Computed values

compound; system; method; remark; result
clean Ru(0001); "tricarbonyl(trimethylenemethane)ruthenium adsorbed on a full inhibitor layer of benzenethiol (bound by PhSH → C6H5* + S* + ½ H2; 1.9 per nm²), 1.57 nm² cell"; r²SCAN+rVV10; it binds more strongly between the inhibitors; "d_min(H_molecule–S_inhibitor) 2.94 Å; z(Ru, precursor) − z(top heavy atom, undisturbed layer) 3.4 Å; net Bader charge of the adsorbed molecule -0.03 e"
clean W(110); "(cyclopentadienyl)tris(dimethylamido)hafnium adsorbed on a full inhibitor layer of methanethiol (bound by MeSH → CH3S* + ½ H2; 8.1 per nm²), less one molecule per cell,, 1.48 nm² cell"; r²SCAN+rVV10; the reference layer relaxed to a lower form; "d_min(H_molecule–S_inhibitor) 2.82 Å; z(Hf, precursor) − z(top heavy atom, undisturbed layer) 4.1 Å; net Bader charge of the adsorbed molecule -0.01 e"
a-HfO2 (6.7 OH/nm²); "(cyclopentadienyl)tris(dimethylamido)hafnium adsorbed on a full inhibitor layer of methanethiol (bound by MeSH + OH* → CH3S* + H2O; 3.3 per nm²), 1.19 nm² cell"; r²SCAN+rVV10; one patch of a glass that a learned potential made; "d_min(H_molecule–S_inhibitor) 2.72 Å; z(Hf, precursor) − z(top heavy atom, undisturbed layer) 1.2 Å; net Bader charge of the adsorbed molecule 0.00 e"